Computed values

* 4H-carborundum, interstitial fluorine atom complexed with an interstitial fluorine atom, 4H polytype, charge -1, spin 1/2, about Cs symmetry, nucleus: C with 3 Si at 1.81 to 1.86 Å, with the most spin: r2SCAN on HSE06 geometries (remark: this charge is never the stable one; in a test radical the isotropic part was over 25% off the all-electron value) ¹³C Fermi contact term a 139 MHz, ¹³C anisotropic hyperfine parameter b (A∥ = a + 2b) 71.4 MHz